r2SCAN gives Rb2Pd3S4 [Fmmm] an rms displacement u_rms of S along [100] at T = 298 K of 0.143 Å, an rms displacement u_rms of S along [010] at T = 298 K of 0.128 Å and a root-mean-square displacement of sulfur along the c axis at 298 K of 0.152 Å.

r2SCAN gives FrLaF4 [Pnma] an rms displacement u_rms of Fr along [100] at T = 298 K of 0.107 Å, an rms displacement u_rms of Fr along [010] at T = 298 K of 0.131 Å, a root-mean-square displacement of francium along the c axis at 298 K of 0.124 Å, an rms displacement u_rms of La along [100] at T = 298 K of 0.085 Å, an rms displacement u_rms of La along [010] at T = 298 K of 0.078 Å and a root-mean-square displacement of lanthanum along the c axis at 298 K of 0.090 Å.

r²SCAN+rVV10 predicts that ordered Mg0.25Hg0.5Cd0.25S [I-42m] has a root-mean-square displacement of magnesium along the c axis at 298 K of 0.126 Å, a root-mean-square displacement of magnesium perpendicular to the c axis at 298 K of 0.127 Å, a root-mean-square displacement of mercury along the c axis at 298 K of 0.184 Å, a root-mean-square displacement of mercury perpendicular to the c axis at 298 K of 0.174 Å, a root-mean-square displacement of cadmium along the c axis at 298 K of 0.142 Å and a root-mean-square displacement of cadmium perpendicular to the c axis at 298 K of 0.143 Å.

r2SCAN gives Li2GeF6 [P321] a root-mean-square displacement of lithium along the c axis at 298 K of 0.135 Å, a root-mean-square displacement of lithium perpendicular to the c axis at 298 K of 0.129 Å, a root-mean-square displacement of germanium along the c axis at 298 K of 0.090 Å, a root-mean-square displacement of germanium perpendicular to the c axis at 298 K of 0.081 Å, a root-mean-square displacement of fluorine along the c axis at 298 K of 0.113 Å and a root-mean-square displacement of fluorine perpendicular to the c axis at 298 K of 0.107 Å.